Calculations on AgAl6 (No. 2) with r²SCAN yield an unscreened plasma frequency of 9.46 eV, a v_F,rms of 12.2 ×10⁵ m/s, an interconnect figure of merit ρλ of 7.12 ×10⁻¹⁶ Ω m², a lowest free-carrier plasma energy of 8.83 eV, a largest principal value of ω_p of 10.28 eV and a ρλ product along the best axis of 6.15 ×10⁻¹⁶ Ω m².

With r²SCAN+U, we obtain for Co3F12ScTl2 (No. 12) an unscreened plasma frequency of 0.66 eV, a v_F,rms of 0.70 ×10⁵ m/s, an interconnect figure of merit ρλ of 88.0 ×10⁻¹⁶ Ω m², a lowest free-carrier plasma energy of 0.07 eV, a largest principal value of ω_p of 1.02 eV and a ρλ product along the best axis of 40.8 ×10⁻¹⁶ Ω m².

Calculations on Ge2LaMgNi2 (No. 164) with r²SCAN yield an unscreened plasma frequency of 4.40 eV, a v_F,rms of 4.53 ×10⁵ m/s, an interconnect figure of merit ρλ of 12.4 ×10⁻¹⁶ Ω m², a lowest free-carrier plasma energy of 3.57 eV, a largest principal value of ω_p of 4.76 eV and a ρλ product along the best axis of 10.5 ×10⁻¹⁶ Ω m².

Calculations on Co2Ga5 (P63/mmc) with r²SCAN yield an unscreened plasma frequency of 2.20 eV, a v_F,rms of 4.63 ×10⁵ m/s, an interconnect figure of merit ρλ of 49.4 ×10⁻¹⁶ Ω m², a lowest free-carrier plasma energy of 1.75 eV, a largest principal value of ω_p of 2.39 eV and a ρλ product along the best axis of 43.9 ×10⁻¹⁶ Ω m².

Calculations on RhPtAl (Pnma) with r²SCAN yield an unscreened plasma frequency of 3.14 eV, a v_F,rms of 3.25 ×10⁵ m/s, an interconnect figure of merit ρλ of 18.7 ×10⁻¹⁶ Ω m², a lowest free-carrier plasma energy of 2.64 eV, a largest principal value of ω_p of 3.62 eV and a ρλ product along the best axis of 16.2 ×10⁻¹⁶ Ω m².

Calculations on In4PdYb (No. 63) with r²SCAN yield an unscreened plasma frequency of 4.46 eV, a v_F,rms of 6.32 ×10⁵ m/s, an interconnect figure of merit ρλ of 16.5 ×10⁻¹⁶ Ω m², a lowest free-carrier plasma energy of 3.61 eV, a largest principal value of ω_p of 5.21 eV and a ρλ product along the best axis of 12.5 ×10⁻¹⁶ Ω m².

With r²SCAN, we obtain for NiSc3Te2Y3 (No. 189) an unscreened plasma frequency of 2.02 eV, a v_F,rms of 1.86 ×10⁵ m/s, an interconnect figure of merit ρλ of 25.7 ×10⁻¹⁶ Ω m², a lowest free-carrier plasma energy of 1.44 eV, a largest principal value of ω_p of 2.85 eV and a ρλ product along the best axis of 14.2 ×10⁻¹⁶ Ω m².

Calculations on AsCuPdSbSr (No. 129) with r²SCAN yield an unscreened plasma frequency of 3.94 eV, a v_F,rms of 6.89 ×10⁵ m/s, an interconnect figure of merit ρλ of 22.5 ×10⁻¹⁶ Ω m², a lowest free-carrier plasma energy of 2.54 eV, a largest principal value of ω_p of 4.48 eV and a ρλ product along the best axis of 17.4 ×10⁻¹⁶ Ω m².

Calculations on Ag14GaSn (No. 38) with r²SCAN yield an unscreened plasma frequency of 6.58 eV, a v_F,rms of 10.0 ×10⁵ m/s, an interconnect figure of merit ρλ of 12.3 ×10⁻¹⁶ Ω m², a lowest free-carrier plasma energy of 6.05 eV, a largest principal value of ω_p of 6.88 eV and a ρλ product along the best axis of 10.8 ×10⁻¹⁶ Ω m².

Calculations on Hf3Pd12Zn (P4/mmm) with r²SCAN yield an unscreened plasma frequency of 3.33 eV, a v_F,rms of 4.12 ×10⁵ m/s, an interconnect figure of merit ρλ of 23.2 ×10⁻¹⁶ Ω m², a lowest free-carrier plasma energy of 2.22 eV, a largest principal value of ω_p of 3.77 eV and a ρλ product along the best axis of 18.8 ×10⁻¹⁶ Ω m².

Calculations on Ca2AgIn5 (Cmcm) with r²SCAN yield an unscreened plasma frequency of 3.56 eV, a v_F,rms of 5.84 ×10⁵ m/s, an interconnect figure of merit ρλ of 24.6 ×10⁻¹⁶ Ω m², a lowest free-carrier plasma energy of 2.41 eV, a largest principal value of ω_p of 4.25 eV and a ρλ product along the best axis of 18.3 ×10⁻¹⁶ Ω m².

With r²SCAN, we obtain for La2Pd6AsP (Pmmn) an unscreened plasma frequency of 3.08 eV, a v_F,rms of 4.44 ×10⁵ m/s, an interconnect figure of merit ρλ of 24.7 ×10⁻¹⁶ Ω m², a lowest free-carrier plasma energy of 2.98 eV, a largest principal value of ω_p of 3.17 eV and a ρλ product along the best axis of 24.1 ×10⁻¹⁶ Ω m².

Calculations on BiTe2Y3 (No. 71) with r²SCAN+rVV10 yield an unscreened plasma frequency of 4.67 eV, a v_F,rms of 7.24 ×10⁵ m/s, an interconnect figure of merit ρλ of 17.0 ×10⁻¹⁶ Ω m², a lowest free-carrier plasma energy of 4.42 eV, a largest principal value of ω_p of 4.92 eV and a ρλ product along the best axis of 15.9 ×10⁻¹⁶ Ω m².

Calculations on Pd3PtSe8 (No. 166) with r²SCAN+rVV10 yield an unscreened plasma frequency of 1.51 eV, a v_F,rms of 3.33 ×10⁵ m/s, an interconnect figure of merit ρλ of 73.8 ×10⁻¹⁶ Ω m², a lowest free-carrier plasma energy of 1.47 eV, a largest principal value of ω_p of 1.59 eV and a ρλ product along the best axis of 64.1 ×10⁻¹⁶ Ω m².

With r²SCAN, we obtain for Au6La5Sr (No. 65) an unscreened plasma frequency of 4.29 eV, a v_F,rms of 5.11 ×10⁵ m/s, an interconnect figure of merit ρλ of 14.5 ×10⁻¹⁶ Ω m², a lowest free-carrier plasma energy of 4.05 eV, a largest principal value of ω_p of 4.67 eV and a ρλ product along the best axis of 12.2 ×10⁻¹⁶ Ω m².

Calculations on InRhSn3 (No. 12) with r²SCAN yield an unscreened plasma frequency of 4.34 eV, a v_F,rms of 7.22 ×10⁵ m/s, an interconnect figure of merit ρλ of 19.6 ×10⁻¹⁶ Ω m², a lowest free-carrier plasma energy of 4.03 eV, a largest principal value of ω_p of 4.53 eV and a ρλ product along the best axis of 17.9 ×10⁻¹⁶ Ω m².